r2SCAN+U+rVV10 run on MnAl2I6Cl2 (C2/m, No. 12) finished: average Bader volume of Mn = 13.2 Å^3, average Bader volume of Al = 6.1 Å^3, average Bader volume of I = 50.9 Å^3, average Bader volume of Cl = 34.4 Å^3
r2SCAN+rVV10 run on FrYTe4 (P4/nbm) finished: average Bader volume of Fr = 45.7 Å^3, average Bader volume of Y = 16.4 Å^3, average Bader volume of Te = 40.1 Å^3